Crystal & Space group & Method & Result \\
\hline
Ba6Au3Sb & P21/m & r2SCAN & Fermi-level density of states g(E$_{F}$) in the presence of SOC 0.51 per eV per atom \\
Sc3OsAl3Si2 & P-62m & r2SCAN & Fermi-level density of states g(E$_{F}$) in the presence of SOC 0.21 per eV per atom; E$_{coh}$ with spin-orbit coupling 5.22 eV/atom \\
Ir$_{3}$Si$_{4}$Y$_{2}$Zn & #115 & r2SCAN & Fermi-level density of states g(E$_{F}$) in the presence of SOC 0.45 per eV per atom; E$_{coh}$ with spin-orbit coupling 5.69 eV/atom \\
Au$_{4}$Bi$_{3}$Pd$_{2}$ & #12 & r2SCAN & Fermi-level density of states g(E$_{F}$) in the presence of SOC 0.36 per eV per atom \\
CoHf$_{3}$Se$_{6}$ & #148 & r2SCAN & Fermi-level density of states g(E$_{F}$) in the presence of SOC 0.35 per eV per atom \\
PdAuZn6 & P4/mmm & r2SCAN & Fermi-level density of states g(E$_{F}$) in the presence of SOC 0.22 per eV per atom \\
CoSbTe$_{3}$ & #62 & r2SCAN+rVV10 & Fermi-level density of states g(E$_{F}$) in the presence of SOC 0.07 per eV per atom \\
AgPd$_{14}$Sb & #123 & r2SCAN & Fermi-level density of states g(E$_{F}$) in the presence of SOC 1.14 per eV per atom \\
Ba$_{3}$La$_{3}$MgTe$_{8}$ & #166 & r2SCAN+rVV10 & Fermi-level density of states g(E$_{F}$) in the presence of SOC 0.27 per eV per atom \\
AuBiPd$_{3}$ & #11 & r2SCAN & Fermi-level density of states g(E$_{F}$) in the presence of SOC 0.44 per eV per atom \\
CrIr$_{2}$Ru & #25 & r2SCAN & Fermi-level density of states g(E$_{F}$) in the presence of SOC 0.55 per eV per atom; E$_{coh}$ with spin-orbit coupling 5.78 eV/atom \\
InPtSr & #189 & r2SCAN & Fermi-level density of states g(E$_{F}$) in the presence of SOC 0.55 per eV per atom \\
ErTl & #221 & r2SCAN & Fermi-level density of states g(E$_{F}$) in the presence of SOC 0.73 per eV per atom \\
Hf$_{3}$InTc$_{2}$ & #123 & r2SCAN & Fermi-level density of states g(E$_{F}$) in the presence of SOC 0.45 per eV per atom \\
LaRe$_{2}$Si$_{2}$ & #74 & r2SCAN & Fermi-level density of states g(E$_{F}$) in the presence of SOC 0.32 per eV per atom \\
BiRbRh$_{2}$Sb & #107 & r2SCAN+rVV10 & Fermi-level density of states g(E$_{F}$) in the presence of SOC 0.35 per eV per atom \\
Au$_{4}$BaIn$_{6}$ & #187 & r2SCAN & Fermi-level density of states g(E$_{F}$) in the presence of SOC 0.34 per eV per atom \\
Fe2Ni8Ir & C2/m & r2SCAN & Fermi-level density of states g(E$_{F}$) in the presence of SOC 0.85 per eV per atom; E$_{coh}$ with spin-orbit coupling 4.80 eV/atom \\
BiLa$_{6}$Sb$_{2}$Se$_{3}$ & #12 & r2SCAN+rVV10 & Fermi-level density of states g(E$_{F}$) in the presence of SOC 0.45 per eV per atom \\
Hf$_{6}$PdTe$_{2}$ & #189 & r2SCAN & Fermi-level density of states g(E$_{F}$) in the presence of SOC 0.50 per eV per atom \\
YAu4Sb & F-43m & r2SCAN & Fermi-level density of states g(E$_{F}$) in the presence of SOC 0.18 per eV per atom \\
NiO$_{12}$Sb$_{3}$Sr$_{4}$ & #229 & r2SCAN+U & Fermi-level density of states g(E$_{F}$) in the presence of SOC 0.11 per eV per atom \\
silver polonide (Ag$_{2}$Po) & #14 & r2SCAN & Fermi-level density of states g(E$_{F}$) in the presence of SOC 0.04 per eV per atom \\
Hf2Te & C2/m & r2SCAN & Fermi-level density of states g(E$_{F}$) in the presence of SOC 0.60 per eV per atom \\